First-principles data

Formula & Space group & Case & Theory & Remark & Result \\
\hline
O1 Ti3 & R-3c & - & r2SCAN & - & volumetric mass density 4.88 g/cm^3; formation energy ΔE_cp relative to the most competing phases 15 meV atom⁻¹; atomisation energy per atom 5.74 eV per atom; DOS(E_F) 0.43 per eV per atom \\
Al1 As1 Mg1 Se1 & Pmm2 & temperature: 300 & HSE06 & - & κ_ph at 300 K along the most thermally conductive direction, from the BTE at the HSE06 level 21.50 W/mK; average lattice thermal conductivity without isotope scattering at 300 K from the Boltzmann transport equation using HSE06 16.99 W/mK; 4ph share of the total scattering rate of heat-carrying phonons at 300 K (HSE06 phonon BTE) 14.7 %; phonon MFP at 50% of cumulative κ_L at 300 K from the HSE06 Boltzmann transport equation 101.9 nm; lattice thermal conductivity along the a axis at 300 K from the Boltzmann transport equation with HSE06 21.50 W/mK; κ_lat along the b axis at 300 K from the phonon Boltzmann equation in HSE06 11.75 W/mK \\
As1 In4 P3 & P-43m & temperature: 300 & r²SCAN+rVV10 & - & lattice thermal conductivity along the most conductive direction at 300 K (BTE, r2SCAN) 40.76 W/mK; direction-averaged phonon thermal conductivity of the isotopically pure crystal at 300 K from the Boltzmann transport equation with r2SCAN 40.92 W/mK; four-phonon scattering fraction for heat-carrying modes at 300 K from the Boltzmann transport equation with r2SCAN 29.8 %; phonon mean free path at which the normalized cumulative κ_L reaches 0.5 (BTE with r2SCAN, T = 300 K) 755.4 nm; a-axis lattice thermal conductivity at 300 K (r2SCAN, phonon BTE) 40.76 W/mK; b-axis κ_l at T = 300 K obtained by solving the BTE with the r²SCAN functional 40.76 W/mK \\
In1 Li1 Pt1 Zr1 & F-43m & - & r2SCAN & - & volumetric mass density 9.83 g/cm^3; formation energy ΔE_cp relative to the most competing phases -73 meV atom⁻¹ \\
K2Cu2(SeO3)3 & P21/c & - & r²SCAN+U & - & volumetric mass density 4.21 g/cm^3; formation energy ΔE_cp relative to the most competing phases -6 meV atom⁻¹ \\
B1 O6 Sb1 Te1 & P-1 & - & r²SCAN+rVV10 & - & modulus of elasticity in shear 38 GPa; Young's modulus E 91 GPa \\
barium zirconium selenide & P6_3 & - & r2SCAN & - & volumetric mass density 5.22 g/cm^3; formation energy ΔE_cp relative to the most competing phases 38 meV atom⁻¹; atomisation energy per atom 4.97 eV per atom \\
TlCaF3 & R3c & - & HSE06 & - & calculated minimum direct band gap 5.65 eV \\
Al1 O6 Te1 Y1 & P312 & - & HSE06 & - & ΔE_f -2.45 eV per atom \\
Cs2ZnTe2 & Ibam & - & HSE06 & - & ΔE_f -1.04 eV per atom \\
Al2 La1 Nd1 O6 & R32 & - & DD-r²SCANH & 4f levels left out & DD-r²SCANH direct–fundamental gap difference E_g,dir − E_g 0.05 eV \\
AlB2-type lutetium diboride & P6/mmm & - & G₀W₀@r²SCAN & - & excited-electron lifetime at 2 eV from one-shot GW 5.5 fs; G0W0 electron inelastic mean free path at 2 eV 5.5 nm; G0W0 electron inelastic mean free path at 5 eV 2.5 nm; τ_h at 2 eV (G₀W₀) 7.2 fs; hole IMFP at 2 eV (G0W0) 3.3 nm \\